Simulation summary

Within RS-DDH, tetragonal AlB4N5 (I-4m2, tetragonal) (-1.5% (100) biaxial strain) is found to have a calculated lowest direct band-gap energy E_dir of 5.557 eV. Within SOGGA11, Hg3Zn3S4Se2 (P3m1) (+1.5% uniaxial strain along [11-20], other dimensions held) is found to have a calculated lowest direct band-gap energy E_dir of 0.686 eV. Within vdW-DF-C09, tetragonal Na2PbSiSe4 (I-42m, tetragonal) is found to have a calculated lowest direct band-gap energy E_dir of 1.409 eV. Within HSE06+D3, orthorhombic C6H10N2O4 (Ibam, orthorhombic) (2 GPa) is found to have a calculated lowest direct band-gap energy E_dir of 2.443 eV. tetragonal Ba2SrSn2O7 (I4/mmm, tetragonal) (15 GPa) was studied in HSE, where its calculated lowest direct band-gap energy E_dir equals 5.223 eV and its reciprocal of the direction-averaged inverse hole effective mass equals 1.885 m_0. trigonal Cd3Mg3S2Se4 (P3m1, trigonal) was studied in mBJ, where its calculated lowest direct band-gap energy E_dir equals 2.513 eV. Within HSE, stannite-type Cu2HgSnSe4 (-1.2% (001) biaxial strain) is found to have a calculated lowest direct band-gap energy E_dir of 0.340 eV. Measurements on unstrained Cu2HgSnSe4 (stannite, I-42m) find a band gap of 0.17 eV (300 K, direct). Within LDA, monoclinic C2F6Se (P21/m, monoclinic) (3 GPa) is found to have a calculated lowest direct band-gap energy E_dir of 2.841 eV. Cd2InSbO6 (R3) (+2.25% uniaxial strain along [0001]) was studied in sX-LDA, where its calculated lowest direct band-gap energy E_dir equals 2.156 eV. Within HSEsol, orthorhombic lead orthogermanate (Pmc21, orthorhombic) is found to have a calculated lowest direct band-gap energy E_dir of 1.013 eV. Within HSE, LiCd2GaSe4 (I-42m) is found to have a calculated lowest direct band-gap energy E_dir of 2.323 eV. Ga6Se5S (P3m1) was studied in r2SCAN+D3(BJ), where its calculated lowest direct band-gap energy E_dir equals 1.452 eV. Within r²SCAN, Ag2PbS3 (Cmc21) (remark: doubtful: the gap is so narrow that the bands may be crossed or inverted) is found to have a calculated lowest direct band-gap energy E_dir of 0.037 eV. triclinic C32H30O8S2 (P-1, triclinic) (2 GPa) was studied in HSE06+D3(BJ), where its calculated lowest direct band-gap energy E_dir equals 1.266 eV. trigonal Mg3Zn3S2Se4 (P3m1, trigonal) was studied in SCAN0, where its calculated lowest direct band-gap energy E_dir equals 3.915 eV. Within HSE12, monoclinic C6H3F3 (C2/c, monoclinic) (1.5 GPa) is found to have a calculated lowest direct band-gap energy E_dir of 5.888 eV and a reciprocal of the direction-averaged inverse hole effective mass of 2.972 m_0. Within HSE06+D3(BJ), triclinic C3H3N3S3 (P-1, triclinic) is found to have a calculated lowest direct band-gap energy E_dir of 3.150 eV. Within HISS, monoclinic ordered Hf0.6Ti0.4SSe (Cm, monoclinic) (-2% (010) biaxial strain) is found to have a calculated lowest direct band-gap energy E_dir of 0.973 eV. Within HSE06+D3(BJ), P4S9 (P21/c) is found to have a calculated lowest direct band-gap energy E_dir of 3.506 eV. Within MN12-SX, orthorhombic SrCu2SiSe4 (I222, orthorhombic) is found to have a calculated lowest direct band-gap energy E_dir of 1.429 eV and a median of the optical transition energies of 6.256 eV. Within M08-SO, orthorhombic ordered CdTe0.75S0.25 (Amm2, orthorhombic) is found to have a calculated lowest direct band-gap energy E_dir of 2.665 eV. CdSiN2 (I-42d) (-1.2% biaxial strain in the (001) plane) was studied in r²SCAN, where its calculated lowest direct band-gap energy E_dir equals 2.811 eV. monoclinic SrTi3O7 (P21/m, monoclinic) (-2% strain applied along the [100] axis) was studied in r²SCAN, where its calculated lowest direct band-gap energy E_dir equals 3.171 eV. Within LDA, monoclinic C8H18N2Te4 (C2/m, monoclinic) (0.5 GPa) is found to have a calculated lowest direct band-gap energy E_dir of 0.752 eV.